According to PBEsol ΔSCF on r2SCAN+rVV10 geometries, a surface Zr atom (bonded to 6 O, and to O of the adsorbate; 1.6 Å below the adsorbate-free surface's top heavy atom) beside intact adsorbed CF3COOH on hydroxylated m-ZrO2(-111) at a bridging OH coverage of 4.5 nm⁻² (0.75 nm⁻² coverage) (remark: its lab check passed, but had no case like this; its calibration, in a metal, may not carry over; at best metastable, as a reacted form is lower; a bond of the surface opens; less sure for a transition metal in a compound) has a Zr 3d5/2 binding energy (referenced to the vacuum level of the adsorbate-free surface, calibrated to one measured line) of 185.99 eV.